Relaxed structures from a DFT study of these cases:
- MoO2Cl2 adsorbed on a full inhibitor layer of aniline (bound by aniline + OH* → C6H6N* + H2O; 3.6 per nm²) on wurtzite CoO(0001) with 5.7 bridging OH per nm² (a model of cobalt's native oxide)
- the reaction MoO2Cl2 → MoO2Cl* + Cl* at a full inhibitor layer of aniline (bound by aniline + OH* → C6H6N* + H2O; 3.6 per nm²) on wurtzite CoO(0001) with 5.7 bridging OH per nm² (a model of cobalt's native oxide)
- the reaction O-H* + MoO2Cl2 → O-MoO2Cl* + HCl at a full inhibitor layer of aniline (bound by aniline + OH* → C6H6N* + H2O; 3.6 per nm²) on wurtzite CoO(0001) with 5.7 bridging OH per nm² (a model of cobalt's native oxide)
- the reaction [C6H5N]H* + MoO2Cl2 → [C6H5N]MoOCl2(OH)* at a full inhibitor layer of aniline (bound by aniline + OH* → C6H6N* + H2O; 3.6 per nm²) on wurtzite CoO(0001) with 5.7 bridging OH per nm² (a model of cobalt's native oxide)
- MoO2Cl2 adsorbed on a full inhibitor layer of aniline (bound by aniline + OH* → C6H6N* + H2O; 3.6 per nm²), less one molecule per cell, on wurtzite CoO(0001) with 5.7 bridging OH per nm² (a model of cobalt's native oxide)
- the reaction MoO2Cl2 → MoO2Cl* + Cl* at a full inhibitor layer of aniline (bound by aniline + OH* → C6H6N* + H2O; 3.6 per nm²), less one molecule per cell, on wurtzite CoO(0001) with 5.7 bridging OH per nm² (a model of cobalt's native oxide)
- the reaction [C6H6N]* + MoO2Cl2 → Cl* + [C6H6N]MoO2Cl at a full inhibitor layer of aniline (bound by aniline + OH* → C6H6N* + H2O; 3.6 per nm²), less one molecule per cell, on wurtzite CoO(0001) with 5.7 bridging OH per nm² (a model of cobalt's native oxide)
- the reaction O-H* + MoO2Cl2 → O-MoO2Cl* + HCl at a full inhibitor layer of aniline (bound by aniline + OH* → C6H6N* + H2O; 3.6 per nm²), less one molecule per cell, on wurtzite CoO(0001) with 5.7 bridging OH per nm² (a model of cobalt's native oxide)

They can include metastable forms and reference structures, such as a clean host or a free molecule. Learned potentials proposed many of the starting structures, and made any amorphous part.

A slab (C24Cl2Co48H36MoN4O54), relaxed in r2SCAN+rVV10 with the first 40 atoms held:
169
Lattice="12.7368 0 0 -6.3684 11.0304 0 0 0 27.5" pbc="T T F"
H 1.754 0.906 6
H 8.122 0.905 6.001
H 0.161 3.662 6
H 6.529 3.664 6.001
H -1.429 6.42 6.001
H 4.937 6.42 6
H -3.023 9.176 6.001
H 3.343 9.177 6.001
O 1.616 0.841 6.953
O 7.983 0.842 6.953
O 4.662 0.851 7.036
O 11.029 0.853 7.035
O 0.023 3.599 6.952
O 3.07 3.609 7.035
O 6.391 3.6 6.953
O 9.437 3.61 7.036
O -1.568 6.356 6.953
O 1.477 6.366 7.035
O 4.799 6.357 6.953
O 7.845 6.368 7.035
O -3.161 9.113 6.953
O -0.115 9.124 7.035
O 3.206 9.114 6.953
O 6.253 9.125 7.036
Co -0.131 1.685 7.573
Co 6.237 1.686 7.574
Co -1.722 4.443 7.574
Co 4.645 4.444 7.574
Co -3.314 7.199 7.574
Co 3.053 7.201 7.574
Co -4.906 9.958 7.574
Co 1.461 9.959 7.574
Co 3.227 1.888 7.74
Co 9.595 1.89 7.74
Co 1.635 4.645 7.739
Co 8.002 4.647 7.74
Co 0.044 7.403 7.741
Co 6.411 7.405 7.739
Co -1.549 10.16 7.74
Co 4.818 10.162 7.739
O -0.081 1.839 9.539
O 6.33 1.871 9.517
O 4.72 4.544 9.53
O -3.189 7.326 9.523
O 3.217 7.357 9.483
O 1.502 10.044 9.526
O -4.78 10.152 9.513
O -1.664 4.572 9.567
O 9.497 1.839 9.678
O 3.187 1.859 9.687
O 1.565 4.565 9.688
O 7.954 4.61 9.7
O -0.045 7.346 9.705
O 6.39 7.407 9.685
O -1.545 10.135 9.707
O 4.787 10.148 9.676
Co 7.881 0.871 10.136
Co 4.78 6.395 10.115
Co -3.2 9.182 10.119
Co 3.151 9.201 10.113
Co 1.538 0.959 10.173
Co -0.072 3.66 10.235
Co 6.324 3.682 10.237
Co 1.623 6.453 10.192
Co -1.654 6.398 10.291
Co 7.977 6.465 10.335
Co 6.392 9.267 10.334
Co 4.786 0.967 10.358
Co 11.084 0.951 10.376
Co 3.163 3.681 10.403
Co 9.51 3.656 10.404
Co -0.011 9.17 10.448
O 7.815 0.659 12.034
O 4.882 6.272 12.036
O -3.164 9.081 12.035
O 3.189 9.101 12.012
O 1.561 0.994 12.111
O 1.786 6.5 12.116
O -0.016 3.634 12.209
O 6.393 3.672 12.182
O 10.977 0.925 12.318
O 4.792 1.041 12.31
O -1.612 6.345 12.263
O 7.928 6.513 12.295
O 6.424 9.353 12.292
O 9.422 3.54 12.378
O 3.109 3.691 12.375
O -0.074 9.063 12.48
Co -1.683 4.486 12.739
Co 3.396 7.346 12.7
Co -4.628 10.201 12.729
Co -0.079 1.77 12.751
Co 6.489 1.84 12.835
Co 4.809 4.551 12.845
Co 6.29 7.431 12.765
Co 1.64 9.948 12.832
Co -1.706 10.127 12.828
Co 1.515 4.714 12.911
Co 0.083 7.138 12.885
Co 7.908 4.68 12.971
Co -3.18 7.391 12.986
Co 4.684 10.056 13.004
Co 9.214 1.61 13.103
Co 3.102 1.829 13.09
O 4.766 8.091 13.99
O -3.181 10.905 13.999
O 3.077 10.68 14.097
H -0.852 3.696 14.307
N 0.716 5.856 14.415
H 7.445 8.601 14.402
N 7.638 1.973 14.493
H 5.711 0.162 14.583
H 5.36 3.427 14.65
O -0.08 1.153 14.669
O 2.024 2.459 14.669
H 7.772 2.907 14.895
N 7.606 4.926 14.892
H 1.453 6.396 14.866
N -2.874 7.634 14.857
H 4.779 7.857 14.926
H -3.29 10.759 14.948
C 5.216 4.45 15.016
H 11.822 0.867 15.07
C -1.112 4.413 15.096
H 2.928 10.691 15.05
H 3.09 4.225 15.228
H 8.317 5.497 15.344
H -2.061 7.214 15.293
C 6.431 0.056 15.392
C 6.394 5.157 15.445
C -0.215 5.463 15.371
C -4.977 8.678 15.441
C 7.436 1.025 15.513
C 3.951 4.813 15.519
H 9.948 3.255 15.738
C -3.702 8.193 15.795
C -2.119 4.067 15.994
Mo 1.213 1.797 16.105
H 5.9 9.535 16.053
H -0.896 9.346 16.18
C -0.094 10.064 16.318
C 3.803 5.857 16.412
C 6.874 9.182 16.378
C 6.215 6.098 16.49
O 2.228 0.558 16.575
C -0.322 6.091 16.621
C 8.253 0.958 16.655
H 9.038 1.692 16.797
H 2.825 6.123 16.793
C 4.961 6.451 16.936
H 7.093 6.565 16.918
H 0.373 6.887 16.87
C -2.231 4.719 17.21
C -3.359 8.298 17.163
Cl 11.964 1.302 17.378
C 0.751 9.99 17.419
C -1.294 5.7 17.529
H -2.376 7.976 17.479
Cl 1.659 3.472 17.582
C 1.728 10.97 17.587
H 4.878 7.2 17.717
C 7.213 9.225 17.724
H 9.735 4.44 17.916
C -4.256 8.786 18.099
H 0.634 9.204 18.155
H 2.383 10.943 18.45
H -1.333 6.177 18.501
H 6.524 9.626 18.455
H -3.954 8.839 19.139

A slab (C24Co48H36N4O52), relaxed in r2SCAN+rVV10 with the first 40 atoms held:
164
Lattice="12.7368 0 0 -6.3684 11.0304 0 0 0 27.5" pbc="T T F"
H 1.754 0.906 6
H 8.122 0.905 6.001
H 0.161 3.662 6
H 6.529 3.664 6.001
H -1.429 6.42 6.001
H 4.937 6.42 6
H -3.023 9.176 6.001
H 3.343 9.177 6.001
O 1.616 0.841 6.953
O 7.983 0.842 6.953
O 4.662 0.851 7.036
O 11.029 0.853 7.035
O 0.023 3.599 6.952
O 3.07 3.609 7.035
O 6.391 3.6 6.953
O 9.437 3.61 7.036
O -1.568 6.356 6.953
O 1.477 6.366 7.035
O 4.799 6.357 6.953
O 7.845 6.368 7.035
O -3.161 9.113 6.953
O -0.115 9.124 7.035
O 3.206 9.114 6.953
O 6.253 9.125 7.036
Co -0.131 1.685 7.573
Co 6.237 1.686 7.574
Co -1.722 4.443 7.574
Co 4.645 4.444 7.574
Co -3.314 7.199 7.574
Co 3.053 7.201 7.574
Co -4.906 9.958 7.574
Co 1.461 9.959 7.574
Co 3.227 1.888 7.74
Co 9.595 1.89 7.74
Co 1.635 4.645 7.739
Co 8.002 4.647 7.74
Co 0.044 7.403 7.741
Co 6.411 7.405 7.739
Co -1.549 10.16 7.74
Co 4.818 10.162 7.739
O -0.073 1.844 9.53
O 6.359 1.888 9.5
O 4.697 4.531 9.542
O -3.188 7.364 9.538
O 3.211 7.362 9.492
O 1.513 10.027 9.534
O -4.769 10.135 9.505
O -1.666 4.573 9.571
O 3.202 1.843 9.683
O 9.488 1.866 9.667
O 1.549 4.559 9.7
O 7.935 4.611 9.699
O -0.033 7.337 9.709
O 6.357 7.388 9.678
O -1.564 10.076 9.708
O 4.786 10.159 9.665
Co 1.536 0.933 10.149
Co 7.897 0.866 10.11
Co 4.757 6.384 10.138
Co 1.63 6.448 10.208
Co -3.233 9.197 10.247
Co 3.176 9.205 10.151
Co 4.825 0.925 10.256
Co -0.087 3.644 10.261
Co 6.31 3.684 10.251
Co -1.659 6.404 10.275
Co 7.969 6.476 10.295
Co 6.392 9.27 10.315
Co 11.074 0.962 10.356
Co 3.143 3.662 10.394
Co 9.5 3.672 10.409
Co -0.006 9.159 10.454
O 7.859 0.671 12.007
O 1.573 0.992 12.068
O 4.853 6.224 12.069
O 1.813 6.518 12.142
O 3.296 9.139 12.051
O 4.907 0.966 12.203
O -0.05 3.615 12.25
O 6.344 3.645 12.2
O -3.276 9.211 12.175
O 6.419 9.308 12.231
O 10.936 1.017 12.262
O -1.607 6.36 12.251
O 7.936 6.539 12.258
O 3.03 3.631 12.411
O 9.37 3.604 12.386
O -0.06 9.085 12.506
Co -0.082 1.725 12.745
Co 3.431 7.379 12.726
Co 6.275 7.441 12.702
Co 3.188 1.725 12.789
Co 6.529 1.792 12.829
Co -1.707 4.5 12.75
Co 4.736 4.494 12.846
Co 1.698 9.951 12.759
Co 1.471 4.72 12.885
Co 7.838 4.721 12.943
Co 0.089 7.15 12.866
Co -3.187 7.424 12.925
Co -1.715 10.153 12.883
Co 9.234 1.648 13.093
Co -4.793 10.259 13.085
Co 4.787 10.121 13.174
O 4.814 8.087 14.04
O 3.271 0.133 14.074
O -0.011 0.241 14.105
O 3.04 10.762 14.081
H -0.845 3.623 14.382
N 0.687 5.824 14.407
N 7.656 2.094 14.48
H 5.456 3.245 14.627
H 7.734 3.091 14.698
H 7.383 8.159 14.719
N 7.376 5.123 14.826
N -2.744 7.762 14.762
H 1.427 6.359 14.861
H 4.853 7.742 14.94
H 0.459 10.577 14.868
H 3.276 0.066 15.036
C 5.125 4.212 15.008
H 2.856 10.774 15.026
H 0.105 0.327 15.055
C -1.139 4.38 15.117
H -1.828 7.523 15.123
H 3.109 3.529 15.304
H 7.991 5.813 15.252
C 6.145 5.158 15.377
C -0.267 5.463 15.353
C -4.83 8.73 15.484
C 3.833 4.298 15.562
C -3.438 8.535 15.639
C 7.444 1.444 15.699
C 7.046 0.099 15.78
H 9.914 3.237 15.786
C -2.184 4.09 15.993
H 6.098 9.568 16.252
C 3.486 5.308 16.438
C 5.777 6.121 16.36
C 7.174 9.5 16.382
C -0.442 6.183 16.546
H 6.538 6.806 16.717
C -2.83 9.199 16.735
H 0.236 7.003 16.766
C 7.627 2.132 16.914
H 7.872 3.188 16.877
H 2.487 5.364 16.853
C 4.493 6.192 16.859
H -1.764 9.085 16.879
H 0.302 9.438 17.026
C 0.572 10.488 17.006
C -2.38 4.857 17.131
C -1.481 5.884 17.415
C -4.941 10.163 17.433
H 4.265 6.947 17.605
C -3.56 10 17.593
H 9.541 4.64 17.809
C 7.486 1.492 18.135
H -5.511 10.772 18.123
C 7.165 0.14 18.196
H -1.603 6.472 18.317
H -3.047 10.505 18.405
H 7.634 2.056 19.049
H 0.709 10.664 19.149

A slab (C24Cl2Co48H36MoN4O54), relaxed in r2SCAN+rVV10 with the first 40 atoms held:
169
Lattice="12.7368 0 0 -6.3684 11.0304 0 0 0 27.5" pbc="T T F"
H 1.754 0.906 6
H 8.122 0.905 6.001
H 0.161 3.662 6
H 6.529 3.664 6.001
H -1.429 6.42 6.001
H 4.937 6.42 6
H -3.023 9.176 6.001
H 3.343 9.177 6.001
O 1.616 0.841 6.953
O 7.983 0.842 6.953
O 4.662 0.851 7.036
O 11.029 0.853 7.035
O 0.023 3.599 6.952
O 3.07 3.609 7.035
O 6.391 3.6 6.953
O 9.437 3.61 7.036
O -1.568 6.356 6.953
O 1.477 6.366 7.035
O 4.799 6.357 6.953
O 7.845 6.368 7.035
O -3.161 9.113 6.953
O -0.115 9.124 7.035
O 3.206 9.114 6.953
O 6.253 9.125 7.036
Co -0.131 1.685 7.573
Co 6.237 1.686 7.574
Co -1.722 4.443 7.574
Co 4.645 4.444 7.574
Co -3.314 7.199 7.574
Co 3.053 7.201 7.574
Co -4.906 9.958 7.574
Co 1.461 9.959 7.574
Co 3.227 1.888 7.74
Co 9.595 1.89 7.74
Co 1.635 4.645 7.739
Co 8.002 4.647 7.74
Co 0.044 7.403 7.741
Co 6.411 7.405 7.739
Co -1.549 10.16 7.74
Co 4.818 10.162 7.739
O -0.054 1.872 9.524
O 6.361 1.865 9.517
O -3.115 7.373 9.517
O 3.188 7.375 9.493
O -4.816 10.055 9.548
O -1.646 4.588 9.552
O 4.65 4.575 9.555
O 7.842 4.618 9.642
O 1.483 10.102 9.553
O 3.171 1.826 9.68
O 9.501 1.837 9.665
O 1.509 4.571 9.691
O -0.053 7.364 9.708
O 6.319 7.369 9.68
O -1.587 10.079 9.711
O 4.831 10.089 9.67
Co 1.514 0.884 10.121
Co 3.144 9.229 10.089
Co 7.899 0.907 10.238
Co 6.258 3.678 10.217
Co 9.464 3.714 10.246
Co 4.718 6.417 10.218
Co 1.598 6.461 10.205
Co 7.995 6.492 10.158
Co 4.805 0.922 10.256
Co 11.114 0.919 10.258
Co -0.109 3.661 10.32
Co -1.632 6.388 10.346
Co -3.226 9.171 10.279
Co 3.091 3.663 10.355
Co 6.378 9.184 10.444
Co -0.022 9.173 10.466
O 1.531 0.915 12.047
O 3.178 9.228 11.993
O 9.196 3.743 12.142
O 1.737 6.549 12.12
O 8.131 6.584 12.063
O 7.968 0.927 12.197
O 11.05 0.857 12.174
O 4.897 1.001 12.199
O 6.236 3.701 12.167
O 4.792 6.397 12.176
O -3.222 9.173 12.226
O -0.072 3.631 12.301
O -1.549 6.227 12.304
O 2.94 3.618 12.369
O 6.362 9.129 12.43
O -0.037 9.137 12.51
Co 4.594 4.571 12.673
Co -0.06 1.742 12.76
Co 3.138 1.718 12.756
Co 7.758 4.817 12.828
Co 6.471 7.217 12.843
Co 3.283 7.486 12.753
Co 1.676 10.111 12.797
Co 6.462 1.911 12.857
Co 9.544 1.879 12.893
Co -1.799 4.377 12.905
Co 1.425 4.77 12.935
Co -1.686 10.183 12.906
Co 0.04 7.159 12.996
Co -3.072 7.379 12.968
Co -4.794 10.183 13.006
Co 4.69 10.081 13.077
O 3.198 0.125 14.018
O 10.313 3.047 14.249
O 3.012 10.704 14.245
H 5.184 3.694 14.307
N 6.899 5.812 14.371
O 4.054 8.36 14.366
N 0.828 5.904 14.478
Cl 0.005 0.365 14.669
H 1.558 6.566 14.758
N -2.739 7.073 14.819
H 0.295 10.293 14.801
N 6.969 1.896 14.902
H 0.306 3.345 14.934
C 4.868 4.547 14.924
H 7.603 6.324 14.903
H 4.64 7.821 14.922
H 3.227 0.152 14.982
H 7.912 1.493 14.957
H 10.842 2.733 14.991
H -2.157 6.265 15.028
H -4.286 9.196 15.027
C 5.809 5.561 15.207
H 7.061 2.836 15.284
H 3.023 3.58 15.457
C -0.341 10.771 15.543
C 6.096 1.116 15.742
C 3.708 4.39 15.693
C 0.303 5.362 15.676
C 0.08 3.986 15.784
C -3.451 7.441 15.936
C -4.256 8.597 15.934
Mo 3.217 9.793 15.883
O 1.982 8.669 16.227
H -1.197 8.918 16.185
C 5.558 6.366 16.333
C -1.157 9.989 16.348
H 6.262 7.146 16.594
C 5.347 1.711 16.746
H 0.286 7.221 16.746
O 4.664 9.374 16.681
C 3.46 5.224 16.767
C 0.077 6.16 16.804
H 5.428 2.776 16.928
H -0.518 2.345 17.029
C -0.365 3.418 16.973
H -5.566 9.9 17.004
C 4.408 6.198 17.089
C -3.428 6.685 17.129
C -4.953 9.009 17.057
Cl 9.056 0.645 17.157
H -2.853 5.767 17.154
C -1.927 10.582 17.343
H 2.559 5.112 17.355
C 4.512 0.927 17.536
H 4.243 6.859 17.931
C -0.347 5.589 17.996
H -2.571 9.972 17.962
C -0.582 4.22 18.088
C 7.855 8.274 18.237
H 3.928 1.397 18.318
C 8.614 7.105 18.253
H -0.504 6.226 18.859
H -0.918 3.78 19.019
H 7.306 8.591 19.115
H 8.658 6.5 19.153

A slab (C24Cl2Co48H36MoN4O54), relaxed in r2SCAN+rVV10 with the first 40 atoms held:
169
Lattice="12.7368 0 0 -6.3684 11.0304 0 0 0 27.5" pbc="T T F"
H 1.754 0.906 6
H 8.122 0.905 6.001
H 0.161 3.662 6
H 6.529 3.664 6.001
H -1.429 6.42 6.001
H 4.937 6.42 6
H -3.023 9.176 6.001
H 3.343 9.177 6.001
O 1.616 0.841 6.953
O 7.983 0.842 6.953
O 4.662 0.851 7.036
O 11.029 0.853 7.035
O 0.023 3.599 6.952
O 3.07 3.609 7.035
O 6.391 3.6 6.953
O 9.437 3.61 7.036
O -1.568 6.356 6.953
O 1.477 6.366 7.035
O 4.799 6.357 6.953
O 7.845 6.368 7.035
O -3.161 9.113 6.953
O -0.115 9.124 7.035
O 3.206 9.114 6.953
O 6.253 9.125 7.036
Co -0.131 1.685 7.573
Co 6.237 1.686 7.574
Co -1.722 4.443 7.574
Co 4.645 4.444 7.574
Co -3.314 7.199 7.574
Co 3.053 7.201 7.574
Co -4.906 9.958 7.574
Co 1.461 9.959 7.574
Co 3.227 1.888 7.74
Co 9.595 1.89 7.74
Co 1.635 4.645 7.739
Co 8.002 4.647 7.74
Co 0.044 7.403 7.741
Co 6.411 7.405 7.739
Co -1.549 10.16 7.74
Co 4.818 10.162 7.739
O 6.348 1.881 9.507
O 4.722 4.556 9.524
O -3.184 7.326 9.519
O 3.212 7.35 9.484
O 1.508 10.036 9.521
O -4.781 10.161 9.519
O -0.082 1.828 9.552
O -1.665 4.559 9.573
O 3.178 1.849 9.69
O 9.53 1.837 9.684
O 1.536 4.563 9.686
O 7.961 4.612 9.7
O -0.049 7.334 9.703
O 6.389 7.421 9.685
O -1.545 10.124 9.698
O 4.797 10.163 9.679
Co 7.903 0.873 10.105
Co 4.783 6.405 10.118
Co -3.205 9.181 10.119
Co 3.167 9.2 10.097
Co 1.529 0.958 10.217
Co 6.326 3.692 10.226
Co 1.619 6.449 10.197
Co 4.8 0.961 10.314
Co -0.084 3.641 10.265
Co -1.659 6.386 10.291
Co 7.977 6.472 10.325
Co 11.097 0.947 10.43
Co 3.153 3.69 10.361
Co 9.507 3.65 10.42
Co -0.01 9.161 10.431
Co 6.394 9.278 10.351
O 7.852 0.648 11.996
O 4.887 6.287 12.039
O -3.154 9.072 12.031
O 3.24 9.092 11.992
O 1.783 6.5 12.125
O 1.566 1.014 12.168
O -0.037 3.593 12.249
O 6.365 3.679 12.17
O 4.861 1.003 12.263
O 3.095 3.715 12.323
O -1.633 6.321 12.263
O 7.924 6.536 12.282
O 6.428 9.376 12.309
O 11.002 0.922 12.387
O 9.381 3.54 12.393
O -0.068 9.035 12.457
Co -1.713 4.462 12.748
Co 3.396 7.345 12.707
Co 1.658 9.911 12.743
Co -4.61 10.199 12.74
Co 6.536 1.841 12.776
Co 4.785 4.563 12.828
Co 6.291 7.45 12.774
Co -1.683 10.118 12.82
Co -0.076 1.741 12.882
Co 1.495 4.705 12.884
Co 0.062 7.114 12.871
Co 3.207 1.826 12.982
Co 7.868 4.708 12.958
Co -3.181 7.391 12.997
Co 9.203 1.581 13.146
Co 4.679 10.056 13.072
O 4.755 8.104 14.007
O -3.136 10.883 13.973
O 2.986 10.649 14.074
H -0.939 3.688 14.337
N 0.673 5.827 14.405
H 7.432 8.586 14.374
H 0.219 10.599 14.413
N 7.659 2.039 14.463
H 5.186 3.636 14.623
O 2.564 2.569 14.73
H 7.759 3.014 14.762
O 0.064 1.303 14.878
N 7.536 5.02 14.865
H 1.41 6.37 14.853
N -2.902 7.633 14.875
H 4.765 7.873 14.944
H -3.161 10.75 14.931
C 5.125 4.651 15.044
H 2.885 10.704 15.032
C -1.185 4.423 15.114
H 3 4.545 15.305
H 8.283 5.541 15.321
H -2.089 7.225 15.323
C 6.535 0.061 15.383
C -0.269 5.462 15.366
C -5.008 8.684 15.416
C 7.095 1.337 15.54
C 6.353 5.262 15.472
C 3.902 5.046 15.622
H 9.886 3.265 15.809
C -3.739 8.205 15.796
Mo 1.486 1.792 15.865
H 11.434 0.871 15.975
C -2.178 4.087 16.031
H 5.864 9.559 15.976
H -0.946 9.479 16.238
C 6.832 9.217 16.325
C -0.489 10.446 16.421
O 2.302 0.465 16.511
C 3.84 6.014 16.604
C -0.361 6.113 16.606
C 6.26 6.134 16.588
C 7 1.924 16.813
H 0.342 6.908 16.839
Cl 10.541 0.625 16.907
H 7.419 2.915 16.963
H 2.891 6.305 17.035
H 7.177 6.54 17
C 5.048 6.509 17.12
C -2.267 4.756 17.241
C -3.419 8.334 17.167
C -1.326 5.743 17.531
H -2.444 8.01 17.507
Cl 0.988 3.149 17.6
C 5.776 0.022 17.668
C 7.154 9.298 17.673
C 6.349 1.277 17.853
H 9.713 4.486 17.966
H 5.037 7.205 17.952
C -4.325 8.853 18.077
H 6.454 9.718 18.384
H -1.351 6.238 18.495
H -1.129 10.564 18.472
H 6.277 1.768 18.816
H -4.038 8.927 19.121

A slab (C24ClCo48H35MoN4O54), relaxed in r2SCAN+rVV10 with the first 40 atoms held:
167
Lattice="12.7368 0 0 -6.3684 11.0304 0 0 0 27.5" pbc="T T F"
H 1.754 0.906 6
H 8.122 0.905 6.001
H 0.161 3.662 6
H 6.529 3.664 6.001
H -1.429 6.42 6.001
H 4.937 6.42 6
H -3.023 9.176 6.001
H 3.343 9.177 6.001
O 1.616 0.841 6.953
O 7.983 0.842 6.953
O 4.662 0.851 7.036
O 11.029 0.853 7.035
O 0.023 3.599 6.952
O 3.07 3.609 7.035
O 6.391 3.6 6.953
O 9.437 3.61 7.036
O -1.568 6.356 6.953
O 1.477 6.366 7.035
O 4.799 6.357 6.953
O 7.845 6.368 7.035
O -3.161 9.113 6.953
O -0.115 9.124 7.035
O 3.206 9.114 6.953
O 6.253 9.125 7.036
Co -0.131 1.685 7.573
Co 6.237 1.686 7.574
Co -1.722 4.443 7.574
Co 4.645 4.444 7.574
Co -3.314 7.199 7.574
Co 3.053 7.201 7.574
Co -4.906 9.958 7.574
Co 1.461 9.959 7.574
Co 3.227 1.888 7.74
Co 9.595 1.89 7.74
Co 1.635 4.645 7.739
Co 8.002 4.647 7.74
Co 0.044 7.403 7.741
Co 6.411 7.405 7.739
Co -1.549 10.16 7.74
Co 4.818 10.162 7.739
O -0.082 1.83 9.548
O 6.35 1.879 9.508
O 4.728 4.556 9.524
O -3.186 7.321 9.519
O 3.21 7.351 9.486
O 1.51 10.036 9.524
O -4.782 10.157 9.518
O -1.663 4.561 9.572
O 9.522 1.837 9.682
O 3.181 1.852 9.685
O 1.54 4.564 9.686
O 7.958 4.611 9.699
O -0.048 7.333 9.705
O 6.388 7.419 9.687
O -1.544 10.12 9.699
O 4.793 10.156 9.679
Co 7.9 0.87 10.115
Co 4.781 6.405 10.122
Co -3.206 9.177 10.114
Co 3.164 9.197 10.113
Co 1.532 0.957 10.202
Co 6.327 3.688 10.233
Co 1.619 6.448 10.204
Co 4.8 0.96 10.307
Co -0.081 3.643 10.261
Co -1.659 6.387 10.295
Co 7.975 6.469 10.329
Co 11.094 0.946 10.415
Co 3.158 3.691 10.361
Co 9.508 3.652 10.413
Co -0.007 9.159 10.435
Co 6.392 9.276 10.351
O 7.842 0.655 12.009
O 4.882 6.287 12.044
O -3.162 9.065 12.026
O 3.23 9.1 12.012
O 1.57 1.011 12.146
O 1.779 6.499 12.134
O -0.034 3.592 12.243
O 6.368 3.667 12.178
O 4.846 1.005 12.253
O 3.103 3.718 12.32
O -1.635 6.325 12.268
O 7.915 6.528 12.284
O 6.425 9.374 12.31
O 10.985 0.926 12.365
O 9.383 3.541 12.385
O -0.064 9.039 12.464
Co -1.709 4.461 12.739
Co 3.391 7.346 12.716
Co -4.612 10.203 12.736
Co -0.082 1.728 12.848
Co 6.511 1.827 12.8
Co 4.79 4.559 12.83
Co 6.286 7.449 12.774
Co 1.657 9.927 12.773
Co -1.69 10.116 12.796
Co 1.501 4.698 12.896
Co 0.059 7.115 12.878
Co 3.191 1.832 12.992
Co 7.869 4.701 12.963
Co -3.194 7.389 12.999
Co 9.202 1.602 13.136
Co 4.683 10.065 13.076
O 4.753 8.103 14.012
O -3.128 10.89 13.959
O 3.008 10.685 14.101
H -0.896 3.639 14.315
N 0.662 5.813 14.415
H 7.395 8.607 14.398
H 0.009 10.692 14.409
N 7.617 2.026 14.474
H 5.19 3.628 14.613
O 2.467 2.611 14.708
O 0.081 1.181 14.787
H 7.715 2.995 14.795
N 7.544 4.987 14.875
H 1.386 6.362 14.877
N -2.932 7.635 14.878
H 4.775 7.864 14.947
H -3.179 10.756 14.917
H 2.84 10.691 15.048
C -1.17 4.363 15.091
C 5.131 4.633 15.06
H 3.009 4.523 15.327
H 8.293 5.506 15.33
H -2.117 7.228 15.325
C 6.617 0.003 15.416
C -0.284 5.424 15.36
C 7.704 8.697 15.437
C 6.362 5.238 15.485
C 7.262 1.238 15.577
C 3.912 5.025 15.642
Mo 1.419 1.739 15.814
H 9.924 3.157 15.753
C -3.761 8.214 15.803
C -2.171 4 15.991
H 5.853 9.59 16.015
H -0.67 9.329 16.317
O 2.314 0.452 16.449
C 6.819 9.231 16.358
C -0.139 10.259 16.498
C 3.856 5.987 16.631
C -0.413 6.067 16.602
C 6.275 6.111 16.6
C 7.503 1.665 16.894
H 0.273 6.872 16.852
H 7.194 6.519 17.006
H 7.971 2.632 17.054
H 2.908 6.275 17.069
C 5.065 6.482 17.141
C -2.305 4.673 17.194
C -3.422 8.345 17.169
C -1.392 5.68 17.503
H -2.44 8.027 17.495
Cl 0.811 3.001 17.597
C 7.157 9.304 17.703
C 0.114 10.694 17.794
H 9.662 4.395 17.902
C 7.117 0.889 17.978
H 5.06 7.174 17.976
C -4.317 8.861 18.091
H 6.468 9.72 18.428
H -1.451 6.175 18.465
H -0.2 10.103 18.645
H 7.304 1.253 18.982
H -4.017 8.936 19.131
